{"compound": "Co2RhTa4Se12", "space_group": "C2/m", "method": "r²SCAN+rVV10", "average QTAIM atomic volume of Co [Å^3]": 11.1, "average QTAIM atomic volume of Rh [Å^3]": 18.2, "average QTAIM atomic volume of Ta [Å^3]": 13.0, "average QTAIM atomic volume of Se [Å^3]": 25.8}
{"compound": "trigonal ZnSiF₆", "space_group": "P-31c, no. 163", "method": "r²SCAN", "average QTAIM atomic volume of Zn [Å^3]": 8.6, "average QTAIM atomic volume of Si [Å^3]": 2.3, "average QTAIM atomic volume of F [Å^3]": 12.4}
{"compound": "Ca2Pt4AuSi3", "space_group": "P-4m2", "method": "r²SCAN", "average QTAIM atomic volume of Ca [Å^3]": 12.9, "average QTAIM atomic volume of Pt [Å^3]": 24.3, "average QTAIM atomic volume of Au [Å^3]": 20.7, "average QTAIM atomic volume of Si [Å^3]": 12.6}
{"compound": "La4GeCBi", "space_group": "Cmcm", "method": "r²SCAN", "average QTAIM atomic volume of La [Å^3]": 25.7, "average QTAIM atomic volume of Ge [Å^3]": 44.6, "average QTAIM atomic volume of C [Å^3]": 17.7, "average QTAIM atomic volume of Bi [Å^3]": 48.9}